DFT results

A vacancy of Ca next to a vacancy of F in CaF2 [Fm-3m] (in its lowest form at each charge) was studied in HSE06 (remark: the supercell may bias an open shell's anisotropy; not checked against measurements), where its formation energy change ΔE$_{form}$ at the VBM for defect charge -2 and a -1.5% hydrostatic change in cell volume equals 141 meV, its formation energy change ΔE$_{form}$ at the VBM for defect charge -2 and a +1.5% hydrostatic change in cell volume equals -150 meV, its change in defect formation energy at -2% biaxial strain in the (001) plane, most favorable orientation, charge state -2, Fermi level at the VBM equals 113 meV, its change in defect formation energy at +2% biaxial strain in the (001) plane, most favorable orientation, charge state -2, Fermi level at the VBM equals -565 meV, its ΔE$_{form}$ (-1% strain, uniaxial stress ∥ [110], q = -2, E$_F$ at VBM, most stable orientation) equals 17 meV and its ΔE$_{form}$ (+1% strain, uniaxial stress ∥ [110], q = -2, E$_F$ at VBM, most stable orientation) equals -72 meV.

Within RPBE//rev-vdW-DF2, the reaction Ru(cymene)(chd)* → Ru(cyclo[C(C(CH3)2)CHCHC(CH3)CHCH])(chd)* + H* on Ru(0001) precovered with 3.8 NH per nm² (1.59 nm² cell, chd: 1,3-cyclohexadiene, cymene: p-cymene) (remark: the barrier may be too high, as the path starts above the reactants' lowest state; any barrier to entering the layer is left out) is found to have an E$_a$,app (from the gas-phase reactant) of 2.54 eV.

A free-standing (111) slab, 0.56 nm thick, of PtAl [P2$_1$3, cubic] (8 atomic layers, unlike faces with the top one Pt-terminated and cut 0.87 Å above the next Al layer) was studied in RPBE on rescaled r2SCAN geometries, where its g(E$_F$), electronic density of states per atom at the Fermi level equals 0.416 states/(eV atom).

Within rev-vdW-DF2//PBE0-D3(BJ), the gas-phase reaction Sc(acac)3 → Sc(CH3C(O)CHCO)(acac)2 + CH3 (acac: acetylacetonate) (remark: not checked against measurements) is found to have a ΔH$_r$(T = 298 K) of 373.2 kJ mol⁻¹.

An interstitial oxygen atom (O$_{\mathrm{i}}$) in 4H-carborundum [P6$_3$mc, hexagonal] (4H polytype, charge 0, Cs symmetry, local vibrational mode: the only one, an asymmetric C-O-Si stretch) was studied in r2SCAN, where its harmonic wavenumber ν̃ equals 1264 cm⁻¹, its harmonic frequency ω with the defect oxygen atom labeled as ¹⁸O instead of ¹⁶O equals 1220 cm⁻¹ and its harmonic vibrational frequency with carbon-13 substituted for carbon-12 at a neighbouring site 1.41 Å from the defect's oxygen atom equals 1249 cm⁻¹.

Within r2SCAN, the (310) face of copper (Cu) [Fm$\bar{3}$m, cubic] (15.8 Å slab, relaxed in the 1×1 cell, cut between atomic planes 0.56 Å apart, for the Cu atom 0.50 Å below the outermost atom) is found to have an outward relaxation relative to the bulk-terminated position of -0.07 Å, a displacement parallel to the surface from the ideal bulk site of 0.00 Å, a q$_{Bader}$ of -0.02 e and a nearest-neighbor Cu-Cu distance of 2.473 Å.

Within r2SCAN, N on O's site in amorphous InGaZnO4 (cooled at 270 K/ps) (at an O site originally bonded to Zn at 1.87 Å, Zn at 1.98 Å, In at 2.08 Å, In at 2.22 Å) (remark: a learned potential made the glass; not checked against measurements, and a related check on crystals missed; a single hole may be bound too weakly; one site in one model) is found to have an E$_c$ − ε(0/1-) of 0.57 eV and an ε(0/1-) − E$_v$ of 0.67 eV.

the gas-phase ion-pair formation e⁻ + In(O)H → InO⁺ (as loosely held pieces) + H⁻ + e⁻ was studied in r2SCAN-D4//ωB97X-D3(BJ) (remark: not checked against measurements), where its E$_{th}$ (thermochemical, 0 K) equals 10.98 eV.

The reaction Si-H* + aniline → Si-NHPh* + H2 on Si(110) at 1 ML H coverage (one H on every top-layer Si) (1.25 nm² cell, gas at 10 Pa) was studied in transition-state theory on optB88-vdW//r2SCAN+rVV10 (remark: r2SCAN+rVV10 missed its lab check on sticking probabilities; with estimated vibrations), where its Arrhenius activation energy at 250 °C, relative to the adsorbed state equals 2.08 eV, its log10 k$_{fwd}$ (k$_{fwd}$ in s⁻¹, adsorbed reactant) at 250 °C equals -8.5, its log10 of the back-reaction rate constant in s⁻¹ at 250 °C equals -7.9 and its log10 of the reactive sticking coefficient at 250 °C equals -20.2.

Within rev-vdW-DF2, acac ligand loss from Al(N(CH$_3$)$_2$)2(acac)* to give Al(N(CH$_3$)$_2$)2* and acac* on the Al/Ir termination of IrAl(110) (acac: acetylacetonate) (remark: this method missed its lab check; the saddle has no imaginary mode on a rigid slab; the barrier may be too low, as DFT didn't follow the whole path) is found to have a forward activation barrier from the adsorbed reactant of 0.94 eV and an E$_a$,app (from the gas-phase reactant) of -1.71 eV.

Within PBE0-D3(BJ), the gas-phase reaction MnCp(C2Me2)(CO)2 → MnCp(C2Me2)(CO) + CO (C2Me2: 2-butyne) is found to have a d(Mn-C) to the leaving ligand in the reactant of 1.762 Å, a total Wiberg-Mayer bond order to the leaving ligand of 1.04, a compliance-based force constant of the bond that breaks of 346 N/m, a QTAIM charge of the leaving ligand in the reactant of -0.27 e and an electronic bond dissociation energy without fragment relaxation of 198 kJ mol⁻¹.

Within ωB97M-V/SMD//B3LYP-D4, hydrolytic Si–N scission by liquid H2O in a Si(OH)$_3$-NH$_2$ cluster representing silicon nitride (6 further explicit waters, in pure water, associative path) (remark: this method missed its lab check) is found to have an electronic energy change from the isolated reactants to intermediate 3 (adduct) of -87.3 kJ mol⁻¹, an electronic energy change from the isolated reactants to the fourth TS (cleavage of the silicon–nitrogen bond) of -65.9 kJ mol⁻¹ and an E$_{el}$(product complex) − E$_{el}$(separated reactants) of -96.3 kJ mol⁻¹.